Simulation summary

crystal	system	theory	remark	result
amorphous Si<sub>3</sub>N<sub>4</sub> with 4.3 NH<sub>2</sub> and 4.3 NH per 100 Å² of surface	(benzene)(1,3-cyclohexadiene)ruthenium adsorbed, 1.16 nm² cell	transition-state theory on optB88-vdW//r²SCAN+rVV10	not checked against measurements; one patch of a glass that a learned potential made; the slab has a lower form	activation energy of non-dissociative desorption at 250 °C (Arrhenius) 0.93 eV; 150 °C rate constant for desorption as the intact molecule, as log10(k/s⁻¹) 6.9; 250 °C rate constant for desorption as the intact molecule, as log10(k/s⁻¹) 9.0; 350 °C rate constant for desorption as the intact molecule, as log10(k/s⁻¹) 10.5; 450 °C rate constant for desorption as the intact molecule, as log10(k/s⁻¹) 11.5
gaseous TiCp2(OtBu)2	-	PBE0-D3(BJ)	-	magnitude of the dipole moment 1.00 D; highest occupied molecular orbital eigenvalue, ε<sub>HOMO</sub> -5.77 eV; theoretical HOMO-LUMO energy gap 4.75 eV; zero-point vibrational energy (ZPVE) 1105.3 kJ mol⁻¹; standard-state entropy at 298 K 659 J/(mol K); wavenumber of the strongest IR-active mode in the harmonic approximation 1236 cm-1
free-standing (01-11) film of 6 cation layers cut from hexagonal (P-3m1) La2O3	indexed on a 3.9 × 3.9 × 6.1 Å cell, in-plane lattice relaxed, with areas as cut, bare	r²SCAN+rVV10	not checked against measurements	surface formation energy (mean of both faces) 0.9 J/m²; energy relative to the bulk hexagonal (P-3m1) phase 258.1 meV per cation; absolute value of the vacuum-level discontinuity across the film 0.00 eV
amorphous InGaZnO4 (cooled at 270 K/ps)	In atom (neighbours O at 2.07, 2.11, 2.22 and 2.36 Å; nearest metal Zn at 2.91 Å; 1.77 Å from the defect) with the most spin in its sphere at an O vacancy (charge +1; the missing O was bonded to 1 In and 3 Zn; nearest metals In at 1.8 Å, Zn at 2.2 Å, Zn at 2.4 Å, Zn at 2.5 Å and Ga at 3.5 Å)	LAK on r²SCAN geometries	a learned potential made the glass; it may ionize in a larger cell; this form is never the stable one in HSE06	N<sub>s</sub>↑ − N<sub>s</sub>↓ in the atom's PAW sphere 0.113 electrons; p-orbital spin population in the atom's PAW sphere 0.072 electrons; d-orbital spin population in the atom's PAW sphere 0.007 electrons